crystal, system, theory, remark, "ΔEB(O 1s, initial state) with respect to the pristine-film O average [eV]", "initial-state contribution to the O 1s binding energy shift, referenced to the same atom with no defect present [eV]"
amorphous In-Ga-Zn-O (In:Ga:Zn = 5:1:6), "O atom (bonded to 1 Ga and 3 Zn; 2.72 Å from the defect) at an O vacancy (charge 0; the missing O was bonded to 2 In and 1 Ga; nearest metals Ga at 1.5 Å, In at 1.8 Å, Zn at 3.2 Å, In at 3.3 Å and Zn at 3.4 Å)", DFT-r2SCAN, not checked against measurements; a learned potential made the glass; includes a lasting rearrangement of the glass; with the core hole its sign may differ, 0.08, -0.20